DFT results

We ran PET-MAD-S 1.6 (machine-learned potential) on NbSbTi (space group P4/nmm) and found that its elastic stiffness coefficient c11 is 129.1 GPa, its elastic stiffness coefficient c12 is 136.1 GPa, its elastic stiffness coefficient c13 is 98.83 GPa, its elastic stiffness coefficient c33 is 231.3 GPa and its elastic stiffness coefficient c44 is -18.17 GPa.
When GaAsO3 (space group R3m) is calculated with MACE-MPA-0 (machine-learned potential), the elastic stiffness coefficient c11 is 191.2 GPa, the elastic stiffness coefficient c12 is 105.5 GPa, the elastic stiffness coefficient c13 is 18.85 GPa, the elastic stiffness coefficient c33 is 103.7 GPa and the elastic stiffness coefficient c44 is 2.57 GPa.